{"compound": "Sn₃AgHf₅", "space_group": "P6₃/mcm, no. 193", "system": "Zr substitutional on Hf (Zr(Hf)) (7-fold site), substitution level 1/20", "method": "r2SCAN+SOC", "density of states within about 0.4 eV of the Fermi level [states/eV per atom]": 0.650}
{"compound": "cubic Al₃Ti", "method": "GGA-PBEsol", "density of states within about 0.4 eV of the Fermi level [states/eV per atom]": 0.573}
{"compound": "HfTaSn2S8", "space_group": "C2/m", "system": "Bi substituting for Sn, 1 in 4", "method": "r2SCAN+D3(BJ)", "density of states within about 0.4 eV of the Fermi level [states/eV per atom]": 0.298}
{"compound": "SnPd₂Sc₂", "space_group": "R3̄m, no. 166", "method": "r²SCAN", "density of states within about 0.4 eV of the Fermi level [states/eV per atom]": 0.307}